Q: What does the study of doping limits (r2SCAN, against HSE06's band edges) give for tetragonal Mg2CdZnTe4 (space group I-4, tetragonal)?
A: The EF − EV at the p-type doping limit is 0.02 eV, the depth of the n-type pinning level below the bottom of the conduction band is 0.17 eV and the higher of the two doping limits, each measured into the gap from its band edge is 0.17 eV.